DFT results

Crystal & Space group & System & Method & Shear modulus (Hill average) [GPa] & Young's modulus (Hill average) [GPa] & Elastic constant C11 [GPa] & Elastic constant C12 [GPa] & Elastic constant C13 [GPa] & Elastic constant C33 [GPa] \\
\hline
Sc2Ag2Cu2MgIn & P-4m2 & on the lattice of Sc2Ag2Cu2InGa & PET-MAD-S 1.6 (machine-learned potential) & 34.02 & 91.54 & 163.2 & 45.11 & 88.58 & 117.6 \\